RuNiMg2Sb2 (space group Ibam), 99Ru Mössbauer spectrum by r2SCAN => isomer shift against Ru metal (Ru) -0.62 mm/s, quadrupole coupling (Ru) 0.23 mm/s, field gradient Vzz (Ru) 2.97 ×10²¹ V/m², field gradient's asymmetry (Ru) 0.87
RuTa3Ti2 (space group P63/mmc), 99Ru Mössbauer spectrum by r2SCAN => isomer shift against Ru metal (Ru) 0.30 mm/s, quadrupole coupling (Ru) 0.39 mm/s, field gradient Vzz (Ru) 5.03 ×10²¹ V/m², field gradient's asymmetry (Ru) 0.00
RuSbAs (space group P21/c), 99Ru Mössbauer spectrum by r2SCAN => isomer shift against Ru metal (Ru) -0.50 mm/s, quadrupole coupling (Ru) 1.10 mm/s, field gradient Vzz (Ru) 14.2 ×10²¹ V/m², field gradient's asymmetry (Ru) 0.82
Sc8RuIr2 (space group C2/m), 99Ru Mössbauer spectrum by r2SCAN => isomer shift against Ru metal (Ru) 0.22 mm/s, quadrupole coupling (Ru) 0.48 mm/s, field gradient Vzz (Ru) 6.23 ×10²¹ V/m², field gradient's asymmetry (Ru) 0.80
RuScYSi2 (space group I-4m2), 99Ru Mössbauer spectrum by r2SCAN => isomer shift against Ru metal (Ru) -0.33 mm/s, quadrupole coupling (Ru) -0.07 mm/s, field gradient Vzz (Ru) -0.92 ×10²¹ V/m², field gradient's asymmetry (Ru) 0.00
Ru2CaSb2 (space group I4/mmm), 99Ru Mössbauer spectrum by r2SCAN => isomer shift against Ru metal (Ru) -0.69 mm/s, quadrupole coupling (Ru) 0.02 mm/s, field gradient Vzz (Ru) 0.25 ×10²¹ V/m², field gradient's asymmetry (Ru) 0.00
RhRuSe4 (space group P21/c), 99Ru Mössbauer spectrum by r2SCAN => isomer shift against Ru metal (Ru) -0.54 mm/s, quadrupole coupling (Ru) -0.35 mm/s, field gradient Vzz (Ru) -4.54 ×10²¹ V/m², field gradient's asymmetry (Ru) 0.22
La2MgRu2 (space group C2/c), 99Ru Mössbauer spectrum by r2SCAN => isomer shift against Ru metal (Ru) -0.13 mm/s, quadrupole coupling (Ru) -0.95 mm/s, field gradient Vzz (Ru) -12.3 ×10²¹ V/m², field gradient's asymmetry (Ru) 0.80
RuTl2Cl2F4 (space group P-1), 99Ru Mössbauer spectrum by r2SCAN => isomer shift against Ru metal (Ru) -0.32 mm/s, quadrupole coupling (Ru) 1.35 mm/s, field gradient Vzz (Ru) 17.4 ×10²¹ V/m², field gradient's asymmetry (Ru) 0.12
Ti6RuAl (space group C2/m), 99Ru Mössbauer spectrum by r2SCAN => isomer shift against Ru metal (Ru) 0.13 mm/s, quadrupole coupling (Ru) 0.29 mm/s, field gradient Vzz (Ru) 3.81 ×10²¹ V/m², field gradient's asymmetry (Ru) 0.81
ScRuRhGa (space group Pmmm), 99Ru Mössbauer spectrum by r2SCAN => isomer shift against Ru metal (Ru) -0.45 mm/s, quadrupole coupling (Ru) 0.25 mm/s, field gradient Vzz (Ru) 3.27 ×10²¹ V/m², field gradient's asymmetry (Ru) 0.73
Fe2RuGe (space group F-43m), 99Ru Mössbauer spectrum by r2SCAN => isomer shift against Ru metal (Ru) -0.38 mm/s, quadrupole coupling (Ru) 0.00 mm/s
Rb2RuO4 (space group Pnma), 99Ru Mössbauer spectrum by r2SCAN => isomer shift against Ru metal (Ru) 0.46 mm/s, quadrupole coupling (Ru) 0.06 mm/s, field gradient Vzz (Ru) 0.77 ×10²¹ V/m², field gradient's asymmetry (Ru) 0.19
Sr3ZnRu2O9 (space group P-3m1), 99Ru Mössbauer spectrum by r2SCAN => isomer shift against Ru metal (Ru) 0.06 mm/s, quadrupole coupling (Ru) -0.03 mm/s, field gradient Vzz (Ru) -0.44 ×10²¹ V/m², field gradient's asymmetry (Ru) 0.00
Sr4Ru6O18F (space group I23), 99Ru Mössbauer spectrum by r2SCAN => isomer shift against Ru metal (Ru) 0.07 mm/s, quadrupole coupling (Ru) -0.34 mm/s, field gradient Vzz (Ru) -4.33 ×10²¹ V/m², field gradient's asymmetry (Ru) 0.15
RuFe2Si (space group Pmmm), 99Ru Mössbauer spectrum by r2SCAN => isomer shift against Ru metal (Ru) -0.24 mm/s, quadrupole coupling (Ru) -0.25 mm/s, field gradient Vzz (Ru) -3.19 ×10²¹ V/m², field gradient's asymmetry (Ru) 0.04